DFT results

According to HSE06 on r2SCAN+rVV10 geometries, layered hexagonal (held flat) AlN with Ca on 16.7% of the cation sites and Zr on 16.7% of the cation sites (clamped to the wurtzite phase's (0001) plane at +1% biaxial strain, one quasi-random Al32Ca8Zr8N48 cell) (remark: not checked against measurements) has an energy relative to the wurtzite film of 249.1 meV per formula unit. According to DFT-LDA, vacancy-compensated Zr-doped AlN in the layered hexagonal phase, kept flat, with 6.25% Zr and 2.08% vacancies per cation site (wz (0001) in-plane lattice, ε<sub>∥</sub> = -1%, 1 SQS, Al<sub>44</sub>Zr<sub>3</sub>N<sub>48</sub>) (remark: not checked against measurements) has an energy relative to the wurtzite film of 365.8 meV per formula unit. According to r2SCAN meta-GGA, layered hexagonal (held flat) AlN with Mg on 16.7% of the cation sites and Si on 16.7% of the cation sites (clamped to the wurtzite phase's (0001) plane at +3% biaxial strain, one quasi-random Al32Mg8Si8N48 cell) (remark: not checked against measurements) has an energy relative to the wurtzite film of 245.5 meV per formula unit. According to GGA-PBEsol, vacancy-compensated Hf-doped Al<sub>0.75</sub>Sc<sub>0.25</sub>N in the layered hexagonal phase, kept flat, with 6.25% Hf and 2.08% vacancies per cation site (wz (0001) in-plane lattice, ε<sub>∥</sub> = 0%, 1 SQS, Al<sub>32</sub>Sc<sub>12</sub>Hf<sub>3</sub>N<sub>48</sub>) (remark: not checked against measurements) has an energy relative to the wurtzite film of 155.8 meV per formula unit.